Calculated properties

Q: What does r²SCAN give for Y4Rh7Sn6 [Im-3m]?
A: The CIE 1976 lightness is 77, the redness (a*) is 6, the b* (CIELAB color) is 1 and the CIELAB chroma C* is 6.

Q: What does r²SCAN give for Sc₄Rh₂PdGa [#166]?
A: The CIE 1976 lightness is 66, the redness (a*) is 6, the b* (CIELAB color) is 4 and the CIELAB chroma C* is 8.

Q: What does r²SCAN give for CoNiB2 [Amm2]?
A: The CIE 1976 lightness is 79, the redness (a*) is -4, the b* (CIELAB color) is 6 and the CIELAB chroma C* is 7.

Task: estimate the r²SCAN result for BaCa₂YPd [#123].
Answer: CIE 1976 lightness 79, redness (a*) 0.00, b* (CIELAB color) 0.00 and CIELAB chroma C* 0.00

Task: estimate the r²SCAN result for Nb₂MnPd [#123].
Answer: CIE 1976 lightness 82, redness (a*) 1, b* (CIELAB color) 2 and CIELAB chroma C* 2

Task: estimate the r²SCAN result for SrCu4P2 [R-3m].
Answer: CIE 1976 lightness 73, redness (a*) -1, b* (CIELAB color) 1 and CIELAB chroma C* 1

Task: estimate the r²SCAN result for Ta₂NbGa [#123].
Answer: CIE 1976 lightness 81, redness (a*) 1, b* (CIELAB color) 2 and CIELAB chroma C* 3

Task: estimate the r²SCAN result for Cu2PdSnSe4 [I-42m].
Answer: CIE 1976 lightness 56, redness (a*) 10, b* (CIELAB color) 3 and CIELAB chroma C* 11